Computed values

Crystal & Symmetry & Case & Functional & Remark & Result \\
\hline
hexagonal Ga5Sr(11-20) slab & P6/mmm & t_film = 9.1 Å & vdW-DF2 & doubtful & DOS within ~0.2 eV of E_F 0.550 states/eV per atom \\
Nb4Rh & R-3m & - & HSE & - & DOS within ~0.2 eV of E_F 0.580 states/eV per atom \\
tetragonal Ni4Rh(101) slab & I4/m & t_film = 9.0 Å & r²SCAN+rVV10 & - & DOS within ~0.2 eV of E_F 1.100 states/eV per atom; near-E_F spin polarization -74.23 %; largest local spin magnetic moment μ_spin 1.013 Bohr magnetons \\
hexagonal InMgN2Ti4(11-20) slab & P-6m2 & t_film = 7.6 Å & HISS & - & DOS within ~0.2 eV of E_F 0.452 states/eV per atom \\
monoclinic GeInTe3(010) slab & P21/m & t_film = 6.4 Å & HSE & doubtful & DOS within ~0.2 eV of E_F 0.411 states/eV per atom \\
rhombohedral CuNiSn6(11-20) slab & R-3 & t_film = 9.3 Å & LDA & doubtful & DOS within ~0.2 eV of E_F 0.371 states/eV per atom \\
tetragonal RhTi2 & I4/mmm & - & vdW-DF-cx & - & DOS within ~0.2 eV of E_F 0.499 states/eV per atom; Fermi-surface average of v_F 3.928 10⁵ m/s \\
Ni2P2Ta & - & thin film exposing the (11-20) face, about 15 Å thick, orientation given in the ordered crystal's axes, with platinum in place of the outermost nickel & LDA & - & DOS within ~0.2 eV of E_F 0.562 states/eV per atom \\
monoclinic CGe4(110) slab & C2/m & t_film = 7.2 Å & r²SCAN & - & DOS within ~0.2 eV of E_F 0.199 states/eV per atom \\
selenium & - & thin film exposing the (001) face, ~11 Å thick & rev-vdW-DF2 & - & DOS within ~0.2 eV of E_F 0.359 states/eV per atom \\
trigonal Cu2Ga2MgSr & P-3m1 & - & GGA-PBEsol & - & DOS within ~0.2 eV of E_F 0.387 states/eV per atom \\
ScTi4Ir5 & P4/mmm & (110) surface, 6.2 Å film & GGA-PBEsol & - & DOS within ~0.2 eV of E_F 0.715 states/eV per atom \\
monoclinic Mo6Nb2W3(100) slab & C2/m & t_film = 14.2 Å & rMS-RPBEl & - & DOS within ~0.2 eV of E_F 0.635 states/eV per atom \\
Pd5Au7 & - & (100) film, about 13 Å thick ({10-12} on the underlying hexagonal axes), with Cd for the outermost Au & GGA-PBEsol & - & DOS within ~0.2 eV of E_F 0.520 states/eV per atom \\
trigonal AgPt2(11-20) slab & P-3m1 & t_film = 12.4 Å & HISS & - & DOS within ~0.2 eV of E_F 0.626 states/eV per atom \\
ScAuAg & - & (110) film, about 7 Å thick & GGA-PBEsol & - & DOS within ~0.2 eV of E_F 0.694 states/eV per atom \\
tetragonal Ir2RuW3(101) slab & P4/mmm & t_film = 8.0 Å & r²SCAN & - & DOS within ~0.2 eV of E_F 0.888 states/eV per atom \\
tetragonal Al4Co5In(101) slab & P4/mmm & t_film = 5.6 Å & r²SCAN & - & DOS within ~0.2 eV of E_F 0.426 states/eV per atom; near-E_F spin polarization -5.28 %; largest local spin magnetic moment μ_spin 1.786 Bohr magnetons \\
orthorhombic Se4SnZr & Pmn21 & 2D sheet, 3 monolayers & optB88-vdW & - & DOS within ~0.2 eV of E_F 0.328 states/eV per atom \\
tetragonal Ag5Cu4(101) slab & I4/mmm & t_film = 11.3 Å & BEEF-vdW & - & DOS within ~0.2 eV of E_F 0.294 states/eV per atom \\
Ge3Te4 & - & (001) film, about 12 Å thick, with S for the outermost Te & LDA & doubtful & DOS within ~0.2 eV of E_F 0.412 states/eV per atom \\
Sc5IrPt4 & P4/mmm & - & GGA-PBEsol & - & DOS within ~0.2 eV of E_F 0.585 states/eV per atom \\
HfRh3Zr2 & - & thin film exposing the (001) face, about 15 Å thick, orientation given in the ordered crystal's axes, with nickel in place of the outermost rhodium & GGA-PBEsol & - & DOS within ~0.2 eV of E_F 0.682 states/eV per atom \\
monoclinic CoHf2Sn(100) slab & P21/m & t_film = 16.3 Å & optB88-vdW & - & DOS within ~0.2 eV of E_F 0.783 states/eV per atom \\